Calculated properties

compound & space group & theory & E_mix (ref. Al3PAs2 and Al3SbAs2, both Imm2) [meV/atom] \\
\hline
Al6SbPAs4 & Cm & PBE & 9.689 \\